DFT results

With rev-vdW-DF2, we obtain for an ordered monolayer of the sulfonic acid C6H6O3S (R-SO3H → RSO3* + H*, R = phenyl, H* on a surface anion) on adsorbate-free monoclinic HfO$_{2}$(001) surface (3.79 molecules/nm², 2 per cell) (remark: this kind of calculation missed its lab check; such tilts were far too large) an average tilt of the tails away from the perpendicular to the surface of 41 °.
With rev-vdW-DF2, we obtain for an ordered monolayer of the carboxylic acid C12H22O2 (R-COOH → RCOO* + H*, R = undec-10-enyl, H* on a surface anion) on bare (10$\bar{1}$0) surface of GaN (2.43 molecules/nm², 2 per cell) (remark: this kind of calculation missed its lab check; such tilts were far too large) an average tilt of the tails away from the perpendicular to the surface of 64.5 °.
With rev-vdW-DF2, we obtain for an ordered monolayer of the thiol C11H24S (R-SH → RS* + H*, R = undecyl, H* on a surface anion) on bare rutile TiO2(110) (3.49 molecules per nm², 2 per cell) (remark: this kind of calculation missed its lab check; sensitive to the slab's thickness; such tilts were far too large; protons moved, so the layer isn't quite the equation's product) an average tilt of the tails away from the perpendicular to the surface of 56 °.
With rev-vdW-DF2, we obtain for an ordered monolayer of the thiol C12H10S (R-SH → RS* + ½ H2, R = biphenyl-4-yl) on bare (110) surface of RuAl (3.99 molecules/nm², 2 per cell) (remark: this kind of calculation missed its lab check; r2SCAN+rVV10's magnetism here may be an artefact; such tilts were far too large) an average tilt of the tails away from the perpendicular to the surface of 34 °.